A Cl atom (in Cl3MoO; bonded to Mo, and to Ru of the surface) of the adsorbed product of the step MoOCl4 → MoOCl3* + Cl* on uncovered (0001) face of ruthenium (coverage 0.99 per nm²) was studied in PBEsol ΔSCF on r2SCAN+rVV10 geometries (remark: not checked against measurements; the product may have lower forms), where its core-level Cl 2p3/2 binding-energy shift (relative to Cl bonded to Mo in gaseous MoOCl4, after adding the adsorbate-free surface's work function) equals -1.64 eV.
Within HSE, a vacancy of Ga next to interstitial H in wurtzite GaN (P63mc) (net spin 1 μB at charge -1 and 0 μB at charge -2) (remark: such values missed their lab check) is found to have an emission width at 0 K (electron capture at charge -1) of 0.43 eV and an emission width at 0 K (hole capture at charge -2) of 0.34 eV.
Within rev-vdW-DF2, SiHF₃ on Rh(211) (remark: this method missed its lab check on binding energies; some starts fell apart, so it may be short-lived) is found to have a harmonic free energy of adsorption at 10 Pa (200 °C) of 0.88 eV, a harmonic free energy of adsorption at 10 Pa (300 °C) of 1.09 eV and a harmonic free energy of adsorption at 10 Pa (400 °C) of 1.30 eV.
gaseous FeOF (name: fluorooxoiron) was studied in PBE0-D3(BJ)//ωB97X-D3(BJ) (remark: not checked against measurements), where its anion vertical detachment energy equals 2.45 eV.